1. NaInGe2O6 pyroxene, neutral F in an interstitial position, 40-atom simulation cell: HSE06 largest shift of a host atom 0.938 Å
2. Ge5 Ni1 Pt4 Ti5 [#8], neutral O in an interstitial position, 45-atom simulation cell: r²SCAN largest shift of a host atom 0.557 Å
3. C2 Ga1 Hf3 [#194], neutral N in an interstitial position, 36-atom simulation cell: r²SCAN largest shift of a host atom 0.208 Å
4. Sn3 Te4 [#166], neutral Ne in an interstitial position, 28-atom simulation cell: r²SCAN+rVV10 largest shift of a host atom 0.170 Å
5. YPtAu2 [I-4m2], neutral Pt interstitial, 36-atom cell: r²SCAN largest shift of a host atom 2.201 Å
6. Hf1 Se6 Ta1 Ti1 [#156], neutral H in an interstitial position, 36-atom simulation cell: r²SCAN+D3(BJ) largest shift of a host atom 0.141 Å
7. Ag2 La4 O1 [#139], neutral H in an interstitial position, 35-atom simulation cell: r²SCAN largest shift of a host atom 0.168 Å
8. Hg1 Mg1 Te6 Zn4 [#8], neutral Cu in an interstitial position, 36-atom simulation cell: r²SCAN largest shift of a host atom 0.197 Å